According to r2SCAN+rVV10, the reaction O-H* + AlMe3 → O-AlMe2* + CH4 (first ligand exchange) on hydroxylated (001) surface of anatase TiO2, bearing 4.7 terminal OH groups per square nanometre (surface supercell of 1.28 nm²) (remark: this method missed its lab check on barriers; other bonds change too) has a reverse barrier (from the adsorbed products) of 1.29 eV. At the r2SCAN+rVV10 level, initially clean NiSi(010) (Pnma setting, b the shortest axis) after adsorption of 21.3 H/nm² (cell area 1.13 nm²) (remark: a rebuilt layer, which a real surface needn't reach; the starting surface has a lower form) shows a number of broken back bonds in the cell of 10. At the a mean-field microkinetic model on optB88-vdW//rev-vdW-DF2 (worse than guessing on published processes) level, thermal (plasma-free) ALD of Mo on Mo(110), MoF5 + CH3OH chemistry (doses: 10 Pa for 2 s then 100 Pa for 10 s, with 5 s purges) (remark: this model missed its lab check; saturation is unsure, as dense layers rebuild the surface; no growth of Mo, with solid C favoured; that may be false, as this functional puts deposition too far uphill; not yet steady) shows a net Mo growth per cycle (400 °C) of 0.039 atoms/nm². According to rev-vdW-DF2, cyclo[C(C(CH2)2)CCHC(CH3)CHCH]* → cyclo[C(C(CH)(CH2))CCHC(CH3)CHCH]* + H* on Ru(10-15) (remark: not checked against measurements) has a reaction energy (each species adsorbed separately) of -0.37 eV. According to PBEsol, a cluster of 6 Pt atoms on adsorbate-free tetragonal W2N(001) isostructural with β-Mo2N (lowest-energy isomer identified, without surface reaction) (remark: the same calculation in r2SCAN+rVV10 missed its lab check; rests on an intact structure that is metastable against reacting with the surface; the program warned about an electronic state; the surface is metastable, as it has a lower form) has a binding energy per atom against free atoms (positive if bound) of 6.78 eV. According to r2SCAN+rVV10, w-AlN:Y with Y at 50% of cation sites (σ = 0, Al24Y24N48 SQS (one configuration), homogeneous P reversal, wurtzite → h-BN-like → inverted wurtzite) has a spontaneous polarization (half the charge switched along c) of 83.5 μC/cm², a mean travel of the anions relative to the cations of 0.936 Å and an effective charge of an anion over its travel of -3.06 e. According to LAK on r2SCAN geometries, an O atom (bonded to 2 In, 1 Ga and 1 Zn; 3.33 Å from the defect) at interstitial H (charge +1; as a hydroxyl; nearest metals Ga at 2.5 Å, Zn at 2.5 Å, Zn at 2.7 Å, Ga at 2.8 Å and Ga at 3.0 Å) in amorphous InGaZnO4 (remark: such values missed their lab check; a learned potential made the glass; includes a lasting rearrangement of the glass) has a quadrupole coupling C_Q of ¹⁷O of -2.77 MHz. At the one-shot HSE06 on r2SCAN+rVV10 orbitals and geometries level, a free-standing (001) film of 6 cation layers cut from antipolar orthorhombic (Pbca) ZrO2 (indexed on a 10.1 × 5.3 × 5.1 Å cell, with 5 H2O taken up on each face per 53 Å² cell) (remark: not checked against measurements; some molecules are loosely bound and turn easily; sensitive to the arrangement of H; the k-mesh can miss a band edge) shows an ionisation energy (face with the higher vacuum level) of 7.36 eV, an ionisation energy (face with the lower vacuum level) of 6.32 eV, an electron affinity (face with the higher vacuum level) of 1.74 eV, an electron affinity (face with the lower vacuum level) of 0.71 eV and a calculated band gap (counting any surface states) of 5.61 eV. At the transition-state theory on r2SCAN+rVV10 level, the reaction HfCp(OMe)3 → Hf(C5H5)(OMe)2* + OMe* (HfCp(OMe)3 = (cyclopentadienyl)trimethoxohafnium) on amorphous Al2O3 surface with an OH density of 7.2 nm⁻² (supercell area 1.11 nm², p_gas = 10 Pa) (remark: this method missed its lab check on sticking probabilities; a lower path may exist; crowded by its periodic images; one patch of a glass that a learned potential made; the product can fall back, so it assumes a further step that takes 1 s; the slab has a lower form; with estimated vibrations) shows a log10 of the net rate per site in s⁻¹, ignoring competing reactions (150 °C) of -3.1, a log10 of the net rate per site in s⁻¹, ignoring competing reactions (250 °C) of -3.0, a log10 of the net rate per site in s⁻¹, ignoring competing reactions (350 °C) of -5.4 and a log10 of the net rate per site in s⁻¹, ignoring competing reactions (450 °C) of -7.2. At the r²SCAN level, a Ga atom (bonded to 4 O at 1.76 to 1.91 Å) in amorphous Ga2O3 (defect-free, quenched sample 3) (remark: such values missed their lab check; a learned potential made the glass) shows a quadrupole coupling C_Q of ⁷¹Ga of 20.2 MHz and a field-gradient asymmetry η of 0.88. At the RPBE//r2SCAN+rVV10 level, the reaction O-H* + AlMe3 → O-AlMe2* + CH4 (first ligand exchange) on Si(100)-(2×1):OH,H (1 OH + 1 H per dimer, all OH on one side of the row) (simulation cell of area 1.18 nm²) (remark: not checked against measurements) shows an adsorption energy before reaction (negative if bound) of -0.16 eV, a reaction energy (from the separated reactants to the separated products) of -1.72 eV, a reaction energy (from the separated reactants to the separated products, at the best site found) of -1.90 eV, a reaction energy (from the separated reactants to the adsorbed products, before desorption) of -1.57 eV and a desorption energy of the gaseous product of -0.15 eV. According to ωB97X-D3(BJ), gaseous PClBr2⁻ (doublet, anion of: dibromochlorophosphine) has a harmonic wavenumber (mode 1 of 6 in ascending order) of 35 cm-1, a harmonic wavenumber (mode 2 of 6 in ascending order) of 114 cm-1, a harmonic wavenumber (mode 3 of 6 in ascending order) of 134 cm-1, a harmonic wavenumber (mode 4 of 6 in ascending order) of 164 cm-1, a harmonic wavenumber (mode 5 of 6 in ascending order) of 218 cm-1 and a harmonic wavenumber (mode 6 of 6 in ascending order) of 506 cm-1. According to r2SCAN-D4//rev-vdW-DF2, gaseous In2(C2H6NO)2(Me)4 in the saturated vapor over solid In2(C2H6NO)2(Me)4 (C2H6NO has SMILES CN(C)[O-]) (molecular crystal, space group P21/c, Z = 2 in the primitive cell, hypothetical structure based on the Ga analogue) (remark: the same calculation in rev-vdW-DF2 missed its lab check on differences between like compounds; melting and decomposition are ignored; this method overstates metal-organics' vapor pressures, on average over tenfold; the real compound may be bridged, and far less volatile) has a mole fraction (at the temperature where the vapor pressure is 1 Torr) of 1. According to HSE06, a Si atom (bonded to 1 F at 1.59 Å and 3 C at 1.86 to 1.87 Å; bonded to the added F; 0.8 Å into the 4H-SiC from the interface at the Si face (0001) of 4H-SiC) at a Si dangling bond (backed by three C) with added F (charge 0; 0.1 Å into the 4H-SiC from the interface at the Si face (0001) of 4H-SiC) in a stack of model 2 of the polar SiO2/4H-SiC interfaces (remark: one small model of the interface) has an intrinsic-atomic-orbital (IAO) charge of Si (ground state) of 1.34 e. According to rev-vdW-DF2, Al(CH3CH(CH2)CH3)2(hfac) adsorbed on Al-terminated θ-CuAl2(001) (hfac: hexafluoroacetylacetonate) (remark: this method missed its lab check) has an adsorption energy (negative if bound) of -2.69 eV and a formation energy (against Al(s), CH4(g), H2O(g), HF(g) and H2(g)) of 10.35 eV. According to ωB97M-V//r2SCAN+rVV10 with a CCSD(T) cluster correction, the reaction Si2H6(g) → SiH3* + SiH3* (dissociative adsorption; SiH3 goes to the Si atom and SiH3 to the C atom) at the two atoms of one dimer (bare Si and bare C) on otherwise H-covered Si(001)-2×1 (2.36 nm² cell) (remark: r2SCAN+rVV10 missed its lab check on barriers) has an activation barrier (from the adsorbed state) of 0.68 eV, a transition-state energy (relative to the separated reactants) of 0.12 eV, a reverse barrier of 2.87 eV and an overall barrier (largest rise from any state to a later one) of 0.68 eV. At the transition-state theory on HSE06-D3(BJ)//r2SCAN+rVV10 level, (dimethylamino)trimethylsilane adsorbed on wurtzite-structure (B4) CoO(0001) with 5.7 bridging OH per nm², standing in for the native oxide of cobalt (supercell area 1.40 nm², p_gas = 10 Pa) (remark: not checked against measurements) shows a log10 of the equilibrium fractional coverage by the intact molecule, ignoring reactions (250 °C) of -6.6. According to r²SCAN, Si on P's site in zinc-blende InP (F-43m) (charge -1, atom: In with 1 Si at 2.53 Å and 3 P at 2.58 Å, 2.5 Å from the defect) has a Bader charge of In (ground state) of 0.65 e and a change in the Bader charge of In (from the perfect crystal) of -0.17 e. At the ωB97M-V//PBE0-D3(BJ) level, the gas-phase reaction Zr(SMe)4 → Zr(SMe)3 + SMe (remark: not checked against measurements) shows a bond dissociation enthalpy at 298 K of 352.3 kJ/mol, a Gibbs energy of reaction at 298 K and 1 bar of 303 kJ/mol, a Gibbs energy of reaction at 500 K and 1 bar of 268 kJ/mol and a Gibbs energy of reaction at 700 K and 1 bar of 232 kJ/mol. According to HSE06, Bi adatom on free-standing monolayer 2H-WS2 (remark: such sites, shapes and spins missed their lab check) has a height of the Bi atom above the sheet's outer atomic plane (charge 0) of 3.57 Å and a Bader charge of the Bi atom (charge 0) of 0.05 e. At the PBEsol level, η-AuSn4 (Ccce) (r2SCAN structure, axes c < a < b) shows a product ρλ of resistivity and mean free path (constant mean free path, along a) of 12.1 ×10⁻¹⁶ Ω m², a product ρλ of resistivity and mean free path (constant mean free path, along b) of 13.7 ×10⁻¹⁶ Ω m², a product ρλ of resistivity and mean free path (constant mean free path, along c) of 14.3 ×10⁻¹⁶ Ω m² and a product ρλ of resistivity and mean free path (constant mean free path, from the conductivity's mean over directions) of 13.3 ×10⁻¹⁶ Ω m². At the B2GP-PLYP-D3(BJ)//ωB97X-D3(BJ) level, gas-phase C2F5COF fragmenting into CF2CF2CFO and atomic fluorine (parent molecule: pentafluoropropionyl fluoride) (remark: not checked against measurements) shows a bond dissociation energy at 0 K of 5.19 eV. According to r2SCAN+rVV10, antiparallel BL PtSe2 in the AbC AcB → AbC BaC sliding transition (at 1 GPa vertical pressure, sites listed from the bottom up, capitals for anions) (remark: this method missed its lab check) has a width of a shear domain wall (Frenkel-Kontorova model) of 2.64 nm. According to r²SCAN, an In atom (bonded to 6 O; 3.38 Å from the defect) at interstitial H (charge -1; as a hydroxyl; nearest metals In at 2.4 Å, In at 2.5 Å, In at 2.8 Å, In at 2.9 Å and In at 2.9 Å) in amorphous In-Ga-Zn-O (In:Ga:Zn = 4:1:1) (remark: not checked against measurements; a learned potential made the glass; it may ionize in a larger cell; metals trap two of the electrons, and in HSE06 such forms are almost never as stable as charge +1; includes a lasting rearrangement of the glass; without the cell's charged background, about 0.2 eV higher per unit of positive charge; with the core hole its sign may differ) has an initial-state In 1s binding-energy shift (relative to its element's mean in the defect-free film) of 0.18 eV and an initial-state In 1s binding-energy shift (relative to the same atom without the defect) of 0.03 eV. At the rev-vdW-DF2 with spin-orbit coupling level, a 4-layer stack of InSe in AbbA BccB AbbA BccB stacking (sites lettered from the bottom, anions in capitals, doped by two symmetric gates, carriers at 300 K, atoms held fixed) (remark: not checked against measurements) shows a share of the carriers on layer 3 from the bottom with 1×10¹³ electrons per cm² of 0.26, a share of the carriers on layer 4 from the bottom with 1×10¹³ electrons per cm² of 0.23, a share of the carriers on layer 1 from the bottom with 3×10¹³ electrons per cm² of 0.25, a share of the carriers on layer 2 from the bottom with 3×10¹³ electrons per cm² of 0.25, a share of the carriers on layer 3 from the bottom with 3×10¹³ electrons per cm² of 0.24 and a share of the carriers on layer 4 from the bottom with 3×10¹³ electrons per cm² of 0.26. According to HSE06, the Mn_Mg defect in B1 magnesium monoxide (lowest formation energy configuration for each q) (remark: the supercell may bias an open shell's anisotropy; not checked against measurements) has a lowest principal value of the elastic dipole (positive if it expands the crystal) (charge +1, Fermi level at the valence band top) of -1.2 eV, a middle principal value of the elastic dipole (positive if it expands the crystal) (charge +1, Fermi level at the valence band top) of -1.2 eV and a highest principal value of the elastic dipole (positive if it expands the crystal) (charge +1, Fermi level at the valence band top) of 4.4 eV. According to r2SCAN+rVV10, w-ZnS:Mg with Mg at 8.33% of cation sites (σ = 0, single SQS configuration, Zn44Mg4S48) (remark: not checked against measurements) has an electromechanical coupling kt² of 0.6 %. At the LC-ωPBE-D3(BJ)/SMD//B3LYP-D4 with no outer waters and a literature proton hydration energy level, the aqueous half-reaction [MnCl3(H2O)3] + e⁻ ⇌ [MnCl3(H2O)2]⁻ + H2O (remark: the same calculation in ωB97M-V/SMD missed its lab check; the method's mean absolute error on like measurements is 0.44 V) shows a standard reduction potential vs SHE of 1.36 V. At the LDA level, polar orthorhombic (Pca21) HfO2 with Fe on 12.5% of the cation sites and compensating vacancies on 3.12% of the O sites (zero stress, single Hf28Fe4O62 SQS, homogeneous polarization switching via the tetragonal phase) (remark: not checked against measurements) shows a switching barrier of 81.9 meV per formula unit, an energy of the reversed state relative to the start, with the dopants left in place of 64.0 meV per formula unit and a spontaneous polarization (half the charge switched along c) of 46.8 μC/cm². According to r2SCAN+rVV10, SiMeCl3 adsorbed on bare cubic TaN(100), distorted (coverage 0.65 per nm², reacted: split into SiCH3Cl2 (on Ta) and Cl (on Ta), 1 Si-Cl bond opened) (remark: this method missed its lab check; the thin slab distorts; the surface is metastable, as it has a lower form; other products may be lower) has a reactive adsorption energy from the gas (negative if exothermic) of -3.62 eV. According to ωB97M-V/C-PCM//B3LYP-D4 with no outer waters and a literature proton hydration energy, [Ga(C2H3N3)(H2O)5]3+ = [Ga(C2H3N3)(OH)(H2O)4]2+ + H+ (aqueous) (ligand, in any protonation state: 1,2,4-triazole) (remark: the same calculation in ωB97M-V/SMD missed its lab check) has a pKa at 25 °C of -10.4. At the HSE06 + Boltzmann transport with a constant mean free path level, orthorhombic Al5Br2La4 (#65) (r2SCAN cell and atomic positions, with b > a > c) (remark: not checked against measurements) shows a transverse orbital magnetoresistance Δρ/ρ (averaged over three axes, with field times mean free path at 100 T nm) of 3.5 %, a transverse orbital magnetoresistance Δρ/ρ (averaged over three axes, with field times mean free path at 1000 T nm) of 80 %, a longitudinal orbital magnetoresistance Δρ/ρ (averaged over three axes, with field times mean free path at 100 T nm) of 1.7 % and a longitudinal orbital magnetoresistance Δρ/ρ (averaged over three axes, with field times mean free path at 1000 T nm) of 27 %.